## zinc-blende GeSi [F-43m], Bi on Si's site, ordered model, charge +1
PBEsol (partly with r²SCAN force constants) + T-matrix results
remark: not checked against measurements; from a small supercell, whose images affect the defect strongly; the real, disordered material conducts heat much less well
frequency of the lowest phonon-scattering resonance, sharp or broad, determined from scattering phase shifts: 1.6 THz

## cyclo[C(CH$_2$CH)CHCHCHCH](ads) on Ir(100)
rev-vdW-DF2 results
net atoms-in-molecules (AIM) charge of the adsorbate: -0.32 e
Δφ on adsorption at 1.19 nm² per adsorbate: -1.10 eV
highest-frequency harmonic mode of the adsorbate: 3061 cm⁻¹

## a-In-Ge-O (In:Ge = 5:1) containing an H_i defect, q = -1, O–H group with O–In = 2.23, 2.34, 2.35 Å and H···O = 2.4 Å to the next O
r2SCAN meta-GGA results
remark: a learned potential made the glass; this method's wavenumbers just missed their lab check
harmonic O-H stretching frequency: 3644 cm⁻¹
bond length d(O-H): 0.972 Å
q$_{Bader}$(H): 0.60 e

## monoclinic HfO2 [P21/c], Tc on Hf's site, charge 0, spin 3/2, about C1 symmetry
r²SCAN on HSE06 geometries results
total net spin on hafnium atoms: 0.06 electrons
total net spin on oxygen atoms: 0.55 electrons
total net spin on technetium atoms: 2.39 electrons

## bare GaN(10-10) surface, ordered monolayer of the amine C6H7N (R-NH2 → RNH2*, R = phenyl), 3.04 molecules/nm², 1 per cell
rev-vdW-DF2 results
remark: this kind of calculation missed its lab check; such changes were mostly too negative; protons moved, so the layer isn't quite the equation's product
change in work function after coating, taken as the vacuum-level step with band bending neglected: -1.10 eV

## H$_3$O⁺-mediated hydrolytic rupture of the Zr–N bond of the oxidized zirconium nitride surface model ZrF$_3$-NH$_2$ in aqueous acid, extra explicit H2O: 3, etchant: 1 mol/L, reaction type: hydrolysis
ωB97M-V/SMD//B3LYP-D4 results
remark: this method missed its lab check; the metal has fewer neighbors than in many solids, so may react far more easily than its film; the metal may hold too few waters; ωB97M-V's barriers on metals are below measured ones
Gibbs free energy barrier at 25 °C (largest rise from the reactants or any preceding minimum): 42.5 kJ mol⁻¹
log10 k (Eyring, per bond, k in s⁻¹, 25 °C, 1 M etchant): 5.3

## molybdenum monocarbide [P-6m2], migration of the Au interstitial
r2SCAN meta-GGA results
Bader charge on Au in the most stable configuration: -0.57 e
magnetic moment of the gold atom in the minimum-energy configuration: 0 μB
defect relaxation volume in the ground state: 22.4 Å3
minimum Au-C distance in the ground state: 2.04 Å
minimum Au-Mo distance in the ground state: 2.36 Å

## low-density amorphous SiO$_2$ network, reaction Si-O + H2 → Si-H + H-O of one molecule with one Si-O bond, reactant geometry with the molecule by one typical bond, r(Si–O) = 1.61 Å, θ(Si–O–Si) = 125°, CN(attacked Si) = 4 O, CN(leaving O) = 2 Si
r²SCAN+rVV10 results
remark: the glass is a bond-switching model
Si–O distance (attacked atom to leaving atom): 1.61 Å
d(Si–H) between the attacked atom and the attacking atom from the molecule: 3.54 Å
interatomic distance between the reacting molecule's attacking H and the migrating H: 0.74 Å
distance d(O–H) between the leaving and transferred atoms: 4.57 Å

## wurtzite ZnO [P63mc], N on O's site next to Na on Zn's site, charge -1, C3v symmetry
RPBE at r²SCAN's lattice results
mean N–Zn distance (defect N to 3 Zn neighbours): 1.911 Å

## luzonite Ga$_3$AlAs$_4$, Pd-for-Ga substitution, ordered alloy
HSE06 hybrid DFT results
remark: unreliable, as a larger cell changes the relaxation energy greatly
reorganization energy for electron capture by the q = 0 defect: 0.17 eV
average vibrational quantum for electron capture by a centre of charge 0: 23 meV

## amorphous gallium-zinc oxide (2:1 Ga:Zn), O atom (bonded to 3 Ga; 2.43 Å from the defect) at an O vacancy holding two H (charge 0; as two H on metals; the missing O was bonded to 2 Ga and 2 Zn; nearest metals Zn at 1.7 Å, Ga at 2.0 Å, Ga at 2.2 Å, Zn at 2.4 Å and Zn at 3.5 Å)
r2SCAN meta-GGA results
remark: such values missed their lab check; a learned potential made the glass
¹⁷O QCC (C_Q): 5.65 MHz
asymmetry parameter η of the electric field gradient tensor: 0.25

## β-Si3N4(0001) with 6.0 NH2 and 6.0 NH per nm², band of the N-H stretch of hydrogen-bonded NH bonded to two Si (the lower in wavenumber of 2 such; one mode per cell) at the reacting site before the step N-H* + N-Hf(NH2)3* → (N)2Hf(NH2)2* + NH3 (earlier: HfCl4 binds at N-H and loses Cl as HCl, then NH3 replaces the grafted group's Cl with NH2, releasing HCl (three times)), 1.5 nm² cell
DFT (PBEsol) results
avg. bond length (stretching bonds): 1.055 Å

## [1-210] symmetric tilt grain boundary with (30-31) boundary plane in hcp Ti
r2SCAN meta-GGA results
remark: r2SCAN puts another bulk phase lower; may depend on the cell's size
radius of the largest empty sphere, measured to the nearest atom center: 2.12 Å

## non-crystalline In–Ga–Zn oxide with [In]:[Ga]:[Zn] = 3:1:1, Ga atom (bonded to 4 O; 3.64 Å from the defect) at interstitial H (charge -1; as H on metal; nearest metals In at 1.7 Å, Ga at 2.4 Å, Ga at 2.9 Å, In at 2.9 Å and In at 3.2 Å)
LAK on r²SCAN geometries results
remark: such values missed their lab check; a learned potential made the glass; usually not the lowest form at this charge
NQCC C_Q for Ga-71: -23.5 MHz

## Si$_3$N$_4$/Al$_{0.25}$Ga$_{0.75}$N system (polar Al$_{0.25}$Ga$_{0.75}$N orientations), Si atom (bonded to 4 N at 1.71 to 1.81 Å; 1.8 Å from the defect's centre; 4.3 Å into the amorphous Si3N4 from the interface at the N face (000-1) of Al0.25Ga0.75N) at an N dangling bond (backed by two Si) (charge +1; 3.4 Å into the amorphous Si3N4 from the interface at the N face (000-1) of Al0.25Ga0.75N) in a stack
PBEsol ΔSCF on HSE06 geometries results
remark: atoms' shifts narrowly missed their lab check; one small model of the interface; the defect has rebonded away from its first site; the frozen core made Si's shifts 12% too large in test molecules
Si 2p core-level shift relative to the same atom in the defect-free structure: 0.39 eV
Si 2p ΔBE, initial-state part (with defect minus without, same atom): 0.49 eV
final-state contribution to the Si 2p core-level shift relative to the same atom without the defect: -0.10 eV

## CH3CH2I adsorbed on Ru(0001) precovered with 1.9 (Cp) per nm², 1.59 nm² cell
rev-vdW-DF2 results
closest I(ads)–Ru(surf) contact: 2.71 Å
largest C-H bond length inside the adsorbate: 1.11 Å
C–C bond length in the adsorbate: 1.50 Å
d(C–I) in the adsorbate: 2.33 Å

## one Si atom on free-standing graphene with a 21.8° tilt boundary of pentagons and heptagons
r²SCAN+rVV10 results
remark: bonds of the sheet break open; a lower site may be missing; the atom probably desorbs more easily than it passes
ZPE correction to E$_a$ for passing through the sheet, from the adsorbed configuration: 0.03 eV

## non-crystalline In–Ga–Zn oxide with [In]:[Ga]:[Zn] = 3:2:1, O atom (neighbours Ga at 1.80 Å (which has 4 O), Zn at 1.91 Å (5 O), Zn at 1.92 Å (4 O)), pristine structure from quench run 5, 1 eV line broadening, absolute energy scale set by the measured peak of ZnO
LAK with a full core hole on r²SCAN geometries results
remark: such values missed their lab check; a learned potential made the glass
photon energy at which the O K-edge absorption cross section first reaches 0.25 Mb: 532.37 eV
spectral centroid E$_c$ of the oxygen K-edge absorption in the range 528 to 548 eV: 538.47 eV
location of the 1st of 2 maxima in the O K-edge absorption cross-section: 535.5 eV
E$_{peak}$ (O K-edge XAS, 2nd of 2 peaks): 539.5 eV

## corundum (alumina), Zn-H pair (Zn$_\text{Al}$–H$_\text{i}$), μ$_{tot}$(q = 0) = 0 μB, μ$_{tot}$(q = -1) = 1 μB, q = 0 in a metastable atomic configuration
DD-r²SCAN results
remark: one charge is never the lowest (negative U); one vibration describes it poorly; from an extrapolated curve; such values missed their lab check
Huang–Rhys factor in charge state -1, starting from the geometry of charge state 0: 69

## SiH$_2$(GeH$_3$)-GeH$_3$ + HO$_2$⁻ reaction in aqueous solution (Si–Ge bond oxidation, SiGe cluster model), reactants plus 6 explicit H2O, etchant conc. 1 M, multistep oxidative route
ωB97M-V/C-PCM//B3LYP-D4 results
remark: this method missed its lab check
Gibbs free energy of the reactant complex relative to the separated reactants at 25 °C: 33.7 kJ mol⁻¹
first transition-state free energy referenced to the reactants at infinite separation (silicon–oxygen bond formation, 25 °C): 30.4 kJ mol⁻¹
Gibbs energy of the addition intermediate at 25 °C measured from the isolated reactants: 11.1 kJ mol⁻¹
relative free energy ΔG of transition state 2 (H transfer accompanying Ge–O formation and rupture of Si–Ge and O–O) at 25 °C with the separated reactants taken as zero: 50.3 kJ mol⁻¹
Gibbs free energy of the product complex relative to the separated reactants at 25 °C: -418.4 kJ mol⁻¹

## gas-phase N$_2$H$_4$ activation by MoI$_4$ through oxidative addition to yield Mo(NH$_2$)$_2$I$_4$
ωB97X-D3(BJ) results
entropy change of the reaction at 298 K and 1 bar: -165.8 J/(mol K)
zero-point energy correction to the reaction enthalpy: -0.6 kJ mol⁻¹

## Mo(CO)6 adsorbed on Si-terminated tetragonal MoSi2(112) precovered with 4.8 H per nm², 1.65 nm² cell
RPBE//rev-vdW-DF2 results
remark: the same calculation in rev-vdW-DF2 missed its lab check on clean surfaces
E$_{ad}$ (negative = bound): 0.28 eV

## the reaction CH3OH* → CH3* + OH* on Mo(321) precovered with 6.3 I per nm², 1.11 nm² cell
harmonic transition-state theory on optB88-vdW//rev-vdW-DF2 results
remark: the same calculation in rev-vdW-DF2 missed its lab check on clean surfaces' barriers; a structure isn't fully relaxed; the program warned about an electronic state
200 °C forward rate constant, log10(k/s⁻¹): 1.0
300 °C forward rate constant, log10(k/s⁻¹): 3.3
400 °C forward rate constant, log10(k/s⁻¹): 5.0
log10 of the reverse rate constant in s⁻¹ at 300 °C, per site at unit coverages: -8.2
log₁₀ of the reaction probability per gas-surface collision at 300 °C, without blocking by the layer: -6.8

## clean Ge(001) 2×1, reaction InCl3(g) → InCl2* + Cl* (dissociative adsorption; the two halves go to neighbouring atoms of two dimers in one row) at whichever two nearby dimer atoms give the lowest path (bare Ge and bare Ge), 2.56 nm² simulation cell
rev-vdW-DF2//r²SCAN+rVV10 results
remark: r2SCAN+rVV10 missed its lab check on barriers; a lower path may exist; a state with two lone dangling bonds may have a lower, spin-polarized form; other bonds change too; the saddle may be that of another motion
activation energy of the reverse reaction: 0.34 eV

## F_O in a-InGaZnO$_4$ (cooling rate 3 K/ps)
r2SCAN meta-GGA results
remark: a learned potential made the glass; not checked against measurements; a lower hop is often missed; one hop doesn't show how mobile it is
std. dev. over sites of the minimum single-hop F migration energy, charge state +1: 0.71 eV

## reaction [Pt(C$_3$H$_2$O$_4$)(H$_2$O)$_2$] + C$_3$H$_2$O$_4$²⁻ ⇌ [Pt(C$_3$H$_2$O$_4$)$_2$]²⁻ + 2 H$_2$O in aqueous solution, ligand, in any protonation state: malonate
PBE0-D3(BJ)/SMD//B3LYP-D4 with no outer waters results
remark: the same calculation in ωB97M-V/SMD missed its lab check; the method's mean absolute error on like measurements is 10.0 log units; a structure keeps a stray imaginary mode
log K for binding at 25 °C: 18.4

## periodic bulk crystal of ZrF$_4$ [C2/c], etch reaction ZrF4(s) + 4 HNMe2(g) → Zr(NMe2)4(g) + 4 HF(g)
ωB97M-V//r²SCAN+rVV10 results
remark: only r2SCAN+rVV10 has a lab check's verdict
total reaction energy per atom removed: 7.55 eV

## thermally activated atomic layer deposition of CoSi$_2$ on the Si termination of CoSi$_2$(111) by alternating exposure to Co[MeC(NiPr)2]2 and then SiH$_3$CH$_3$, doses: 10 Pa for 2 s then 100 Pa for 10 s, with 5 s purges, iPr-amd: N,N'-diisopropylacetamidinate
a mean-field microkinetic model on r²SCAN+rVV10//rev-vdW-DF2 (worse than guessing on published processes) results
remark: this model missed its lab check; growth from the precursor alone may be false; the precursor already loosens a ligand as it lands; the model has no sink for the precursor's carbon, so any that stays limits growth; the precursor may be bound too weakly, as this method favours another spin; saturation is unsure, as dense layers rebuild the surface; no growth of CoSi2, with solid C favoured; that may be false, as this functional puts deposition too far uphill
net Co deposition per ALD cycle at 300 °C: 0.053 atoms/nm²
net Si deposition per ALD cycle at 300 °C: 0.11 atoms/nm²

## SiO2 on Si(001), Si dangling bond (backed by three Si, a centre of the Pb family) near the interface, 0.9 Å into the Si from interface 1, total charge 0, reaction: Si• + H2 → Si-H + H
RPBE results
remark: one path at one site in one model; the released atom ends up bonded, not free; the same calculation in HSE06 missed its lab check
formation energy of the initial state from the neutral dangling bond and gas-phase H$_2$: 0.41 eV
apparent activation energy relative to the separated neutral dangling bond and gas-phase H$_2$: 0.79 eV

## cubic boron phosphide, Ar interstitial, under the most favourable growth conditions for the dopant, Δμ_Ar = 0 eV relative to the elemental phase
r²SCAN with HSE06 band edges results
remark: a lower state may be missing; not checked against measurements
formation energy E$_f$ of the defect with charge +1 for a Fermi level at the top of the valence band: 11.76 eV
formation energy E$_f$ of the defect with charge 0 for a Fermi level at the top of the valence band: 12.62 eV
formation energy (E$_F$ = E$_g$/2): 12.62 eV

## interstitial O near the interface of amorphous Al2O3 on amorphous In3GaZn2O8, 3.4 Å into the amorphous In3GaZn2O8 from interface 2, bonded to 1 In + 1 O + 1 Zn at charge 0, bonded to 1 In + 2 Zn at charge -2
HISS results
remark: one site in one model; the defect moves or rebonds away from this site; not converged with the cell's size; its depth differs with its charge; the same calculation in HSE06 missed its lab check
effective electron correlation energy, U_eff, of the defect in charge state -1: -1.17 eV

## a-In-Ti-O (In:Ti = 5:1) containing an H_i defect
HSE06 (relaxed in HSE06) results
remark: a learned potential made the glass; not checked against measurements
standard deviation across sites of the minimum activation energy for a single proton jump to another O, in the +1 charge state: 0.32 eV